First-principles data

Compound & System & Theory & Remark & Bulk modulus (Voigt–Reuss–Hill average) [GPa] & Polycrystalline shear modulus in the Hill approximation [GPa] \\
\hline
P21/c monoclinic ZrO$_{2}$ with 12.5% Y and 6.25% Ce cation-site substitution and 3.12% compensating O-site vacancies & stress-free, one quasi-random Zr26Y4Ce2O62 cell & r2SCAN+rVV10 & not checked against measurements & 180 & 77 \\